Simulation summary

| Compound | Space group | System | Method | Result |
|---|---|---|---|---|
| CS2 | Cmce | at 1 GPa | rev-vdW-DF2 | optical transition energy (median) 3.852 eV |
| tetragonal Cu3SbSe4 | I-42m, tetragonal | -2.25% (110) biaxial strain, out-of-plane dimension fixed | LDA | DOS within ~0.2 eV of EF 0.270 states/eV per atom |
| triclinic K2Sb2TeSe3 | P1, triclinic | - | HSE | density 3.936 g/cm3; mean nearest-neighbor separation 2.780 Å; unit-cell parameter a 6.625 Å; lattice constant b 6.931 Å; unit-cell edge length c 7.362 Å; average of the 6 shortest interatomic distances from the K site 3.449 Å |
| Sc2Co9Ga | P4/mmm | - | r²SCAN | magnetic moment 0.98 Bohr magnetons per atom |